Computed values

With GW (G₀W₀@PBE), we obtain for HfZrO4 (P-4m2) (at 20 GPa) a calculated electronic band gap of 5.80 eV.

Calculations on ordered Sc₀.₂₅In₀.₅Ga₀.₂₅N (No. 156) (+1.2% biaxial strain in the (0001) plane) with GLLB-SC yield a calculated electronic band gap of 1.67 eV.

Calculations on ordered Ba₀.₅Ca₀.₅ReH₉ (No. 164) with hybrid DFT (HSE06) yield a calculated electronic band gap of 4.67 eV.

With DFT (LDA), we obtain for SnGeBi₂Te₅ (No. 160) a calculated electronic band gap of 0.24 eV.